First-principles data

When the Σ3 (112) symmetric tilt grain boundary about the [1-10] axis in CsCl-type NiAl, with Cu substituting for Ni (1.24 solute atoms/nm²) is calculated with r2SCAN, the shortest Cu-Ni contact is 2.47 angstrom, the shortest Cu-Al contact is 2.48 angstrom and the increase in normal expansion over the pure, solute-free grain boundary is 0.00 angstrom.
We ran transition-state theory on PBEsol with r2SCAN+rVV10's prefactor on a single Pd adatom on one layer of pseudomorphic Pd on Ru(0001) (remark: not checked against measurements; the added element's arrangement is assumed) and found that its jump rate per path along the easiest diffusion direction at 25 °C is 4.3e+10 s⁻¹.
When gaseous SnH2(OH)2 (name: dihydridodihydroxotin) is calculated with PBE0-D3(BJ)//ωB97X-D3(BJ) (remark: not checked against measurements), the vertical IE is 10.69 eV, the adiabatic ionization energy is 9.95 eV, the adiabatic electron affinity (AEA) is 0.25 eV and the vertical photodetachment energy of the anion is 1.68 eV.
When a surface Si atom (bonded to 3 O, and to C of the adsorbate; 1.4 Å below the adsorbate-free surface's top heavy atom) beside reacted AlMe2Cl (split into CH3AlCl (on O) and CH3 (on Si)) on dried amorphous SiO₂ surface with strained, exposed Si and a free OH density of 1.4 nm⁻² (surface coverage 0.69 nm⁻²) is calculated with r2SCAN on r2SCAN+rVV10 geometries (remark: one small patch, and a learned potential made the glass; the surface is metastable, as it has a lower form; other products may be lower), the Si Bader charge (ground state) is 3.12 e and the net Bader charge of the core-ionized silicon atom, core-hole charge included is 3.05 e.
When gaseous SnF4(SMe2) (name: (dimethyl sulfide)tetrafluorotin) is calculated with binary-encounter-Bethe (BEB) theory on Hartree-Fock orbitals with an ωB97M-V threshold (remark: not checked against measurements), the maximum of the total ionization cross section σ_ion(E) for electron collisions is 14.2 Å² and the peak position of the electron-impact ionization cross section is 96 eV.
We ran PBEsol on rescaled r2SCAN geometries on a free-standing 3.11 nm thick (111) film of Ir (space group Fm-3m) (14 atomic layers, with 7.8 O atoms/nm² adsorbed in an ordered layer on the top face, 300 K, current along [10-1]) (remark: not checked against measurements) and found that its width-normalized ballistic conductance is 57.6 G₀/nm, its area-normalized ballistic conductance is 1.44 ×10¹⁵ S/m², its per-area ballistic conductance ratio (G/A)/(G/A)_bulk is 0.705, its ratio of electrical conductivity to that of the bulk for a common constant relaxation time is 0.519 and its ballistic conductance ratio G/G_clean (same crystallographic direction) is 0.821.
We ran HSE06 + a hydrogenic model with r2SCAN's band mass on Hf on In's site in bixbyite In2O3 (space group Ia-3) (on the 24d site with 6 O neighbours at a mean 2.19 Å) (remark: spin-orbit coupling matters here, and is left out; less sure for a partly filled d or f shell; the host's gap may be too narrow; this method missed its lab check) and found that its (+/0) defect level above the top of the valence band is 2.58 eV and its (+/0) defect level below the bottom of the conduction band is 0.03 eV.
We ran r2SCAN-D4/SMD//B3LYP-D4 on Si-O hydrolysis aided by H2NCH2CH2NH2 (aqueous, SiO₂ modeled as the cluster SiF₃-OSiH₃) (3 additional explicit water molecules, 1 M etchant, associative mechanism) (remark: this method missed its lab check; another path, with a much lower barrier, may be taken instead) and found that its ΔG‡(25 °C, largest rise from reactants or any earlier minimum) is 43.6 kJ mol⁻¹ and its log10 of the Eyring rate constant per bond (s⁻¹) at 25 °C and 1 M etchant is 5.2.
We ran ωB97X-D3(BJ) on gaseous TiF2Cl⁻ (triplet, anion of: chlorodifluorotitanium) (remark: a ground state's spin is unsure) and found that its r(Ti-F) (center to ligand) is 1.871 angstrom, its R_Ti–Cl is 2.389 angstrom, its Cl–Ti–F interatomic angle is 115 ° and its ∠F–Ti–F is 129 °.
We ran CCSD(T)//ωB97X-D3(BJ) on IrCl₃ + HCl → IrHCl₄ (gas phase, oxidative addition) (remark: the same calculation in ωB97M-V missed its lab check on activation energies; strong spin-orbit coupling is left out; its basis overbinds saddles with such heavy atoms, so the barrier is probably too low) and found that its activation enthalpy at 298 K relative to the separated reactants on the triplet surface is -4.3 kJ mol⁻¹.
We ran rev-vdW-DF2//r2SCAN+rVV10 on the reaction 1/2 O2(g) → O(surface) on Rh(100) slab, initially bare, with O surface coverage of 3.5 atoms per square nanometre (surface unit cell of 1.15 nm²) (remark: r2SCAN+rVV10 missed its lab check) and found that its integral reaction energy at this coverage, averaged from zero coverage is -2.20 eV and its incremental reaction energy, averaged from 0.9 per nm² up to this coverage is -2.20 eV.
When gaseous Fe(OH)(Me-amd)⁺ (sextet, cation of: (N,N'-dimethylacetamidinato)(hydroxo)iron) is calculated with ωB97X-D3(BJ), the R_Fe–O is 1.743 angstrom, the shortest centre–ligand Fe–N bond distance is 1.986 angstrom, the maximum centre-to-ligand Fe–N distance is 1.994 angstrom, the ∠N–Fe–N is 67 °, the minimum bond angle θ(N–Fe–O) is 138 ° and the maximum bond angle θ(N-Fe-O) is 155 °.